(11$\bar{2}$0)-oriented CaLaPTe surface (No. 160), 15.1 Å film by LDA → VBM depth below vacuum 4.11 eV
Ca2CuGe2 (C2/m), Hf substituting for Ca (11-fold site), 1 in 12 by BEEF-vdW (remark: doubtful: it includes the strain energy of another functional's geometry) → substitution energy 0.74 eV
Sr$_2$AuIn$_3$ (No. 8), neutral gold vacancy, 24-atom cell, from the pure elements by r²SCAN → ΔE$_f$ 1.76 eV
strontium pyrotantalate (Sr$_2$Ta$_2$O$_7$) (No. 63), bromine dopant on an oxygen site (site 4 of 5), 1 in 28 by r2SCAN+D3(BJ) → substitution energy 4.15 eV
ScPtGe (Pnma), neutral Pt interstitial, 24-atom cell, from the pure elements by SOGGA (remark: doubtful: it includes the strain energy of another functional's geometry) → ΔE$_f$ 1.29 eV
CaZrTeO$_6$ (No. 149), hydrogen dopant on an oxygen site, 1 in 18 by vdW-DF2 → computed largest eigenvalue gap in the neighborhood of the Fermi level 1.884 eV, computed E$_{gap}$ (HOMO-LUMO) 0.000 eV
(110)-oriented Ta$_2$Nb$_2$Ru surface (No. 139), 6.8 Å film by r²SCAN → γ$_{surf}$ 2.61 J/m^2
(001)-oriented WP$_4$ surface (No. 15), 10.9 Å film by r2SCAN+SOC → γ$_{surf}$ 1.03 J/m^2
(11$\bar{2}$0)-oriented LuAuSi surface (No. 187), 4.3 Å film by HSE06 → computed energy gap 0.00 eV
ZnIrF$_6$ (No. 148) by BLYP → maximum spin magnetic moment on a single atom 0.656 μ_B
Sc$_4$IrAl$_3$ (No. 47), neutral scandium vacancy (next to 6 Al, 2 Ir and 6 Sc), 32-atom cell, from the pure elements by HSE06 (remark: doubtful: it includes the strain energy of another functional's geometry) → ΔE$_f$ 1.82 eV
MgZr2As2 (P4/mbm), W substituting for Zr, 1 in 12 by r²SCAN → near-Fermi-level density of states (DOS, window half-width ≈ 0.4 eV) 0.497 states/eV per atom
GaAlAs$_2$ (No. 156), neutral gallium vacancy (site 1 of 3), 48-atom cell, from the pure elements by PET-OMat-S (machine-learned potential) → ΔE$_f$ 2.99 eV
(100)-oriented La$_3$Ni$_7$Cu$_2$ surface (No. 12), 8.2 Å film by HISS (remark: doubtful: it includes the strain energy of another functional's geometry) → γ$_{surf}$ 1.30 J/m^2
Ti$_2$RhCuAl$_8$ (No. 123), silicon dopant on an aluminum site (next to 5 Al, 2 Rh and 2 Ti), 1 in 16 by r²SCAN → near-Fermi-level density of states (DOS, window half-width ≈ 0.4 eV) 0.445 states/eV per atom
W4Mn5Cr3Ge2Si2 (Fmm2) by HSE06 → near-Fermi-level density of states (DOS, window half-width ≈ 0.4 eV) 0.484 states/eV per atom
ScRhAu2 (P4/mmm) by PBEsol → near-Fermi-level density of states (DOS, window half-width ≈ 0.4 eV) 0.178 states/eV per atom
(100)-oriented V$_3$PtN surface (No. 12), 13.2 Å film by vdW-DF-C09 → near-Fermi-level density of states (DOS, window half-width ≈ 0.2 eV) 0.890 states/eV per atom
Hf$_2$STe$_3$ (No. 12), 2D sheet, 3 layers by rev-vdW-DF2 → electron work function 5.00 eV
(001)-oriented YAgS$_2$ surface (No. 12), 12.2 Å film by HSE06 → average nearest-neighbour interatomic distance 2.535 Å, separation of the film's two opposite outermost atomic planes 11.98 Å, minimum atomic pair distance r$_{min}$ 2.468 Å
Au2Cu4Sn5Bi (P3m1), neutral Au vacancy (site 1 of 2), 36-atom cell, from the pure elements by SOGGA (remark: doubtful: it includes the strain energy of another functional's geometry) → ΔE$_f$ 1.24 eV
Ti$_3$Ir (No. 71) by LDA → near-Fermi-level density of states (DOS, window half-width ≈ 0.2 eV) 1.088 states/eV per atom, average Fermi velocity 2.711 10⁵ m/s
BaCo$_2$S$_3$ (No. 63), selenium dopant on a sulfur site (4-fold site), 1 in 12 by HSE06 (remark: doubtful: it includes the strain energy of another functional's geometry) → substitution energy -1.55 eV
zirconium disulphide (ZrS$_2$) (No. 166), 2D sheet, 2 layers by r2SCAN+D3(BJ) → electron effective mass m* 0.51 m0
TiMo$_2$NbS$_8$ (No. 44), neutral molybdenum vacancy, 24-atom cell, from the pure elements by r2SCAN+D3(BJ) (remark: doubtful: the cell, or its vacuum, may be too small for this result) → ΔE$_f$ 6.36 eV
ScAsS$_3$ (No. 62), tin dopant on an arsenic site, 1 in 8 by LDA (remark: doubtful: it includes the strain energy of another functional's geometry) → substitution energy -0.31 eV
Ti$_3$WGeSi$_7$ (No. 3), neutral titanium vacancy (next to 10 Si, 2 Ti and 2 W), 36-atom cell by r²SCAN → near-Fermi-level density of states (DOS, window half-width ≈ 0.4 eV) 0.325 states/eV per atom
La$_3$Cu (No. 62), cobalt dopant on a copper site, 12.5% Co by r²SCAN → near-Fermi-level density of states (DOS, window half-width ≈ 0.4 eV) 1.175 states/eV per atom
(110)-oriented MnFe$_8$ surface (No. 139), 17.7 Å film by PBEsol → near-Fermi-level density of states (DOS, window half-width ≈ 0.2 eV) 1.114 states/eV per atom, spin polarization P close to the Fermi level 33.49 %, maximum spin magnetic moment on a single atom 2.418 μ_B
CuHgSeBr (No. 51), antimony dopant on a mercury site (site 2 of 2), 1 in 8 by HSE06 (remark: doubtful: it includes the strain energy of another functional's geometry) → substitution energy 2.08 eV
chalcopyrite silver gallium disulfide (No. 122), ruthenium dopant on a gallium site, 1 in 10 by HSE06 → lattice parameter along the a axis 5.718 Å, c 10.64 Å, average distance from the dopant site to its 4 nearest neighbors 2.281 Å, relative variation of the volume per atom -0.142 %
CuPtSb (F-43m), (110) surface, 12.9 Å film by PBEsol → near-Fermi-level density of states (DOS, window half-width ≈ 0.2 eV) 0.486 states/eV per atom